3C-SiC (F-43m) with Zn on 1.56% of the C sites (7.6×10²⁰ cm⁻³), periodic array of neutral dopants, at the undoped r2SCAN lattice, no spin-orbit coupling by DFT-r2SCAN (remark: not checked against measurements) => theoretical Zn p in-gap level position (majority spin, mean) relative to the valence band maximum 1.24 eV, theoretical onset of the majority-spin Zn p-derived gap state above the VBM 0.90 eV, theoretical upper edge of the majority-spin zinc p level in the band gap above the valence-band maximum 1.50 eV, occupation of the majority-spin Zn-p level between the VBM and CBM 100 %, share on Zn of the majority-spin Zn p level in the gap 28 %